Calculated properties

Compound & Case & Method & Remark & E$_B$(Hf 4f7/2) (adsorbate-free surface E$_{vac}$ = 0, calibrated to one experimental line) [eV] \\
\hline
clean (001)-oriented monoclinic HfO$_2$ surface & surface Hf atom (bonded to 5 O and H; 0.9 Å below the adsorbate-free surface's top heavy atom) beside intact adsorbed GeH4, adsorbed at a surface density of 0.95 × 10¹⁴ per cm² & r2SCAN ΔSCF on r2SCAN+rVV10 geometries & its lab check passed, but had no case like this; the surface is metastable, as it has a lower form; its calibration, in a metal, may not carry over; at best metastable, as a reacted form is lower; less sure for a transition metal in a compound & 22.12 \\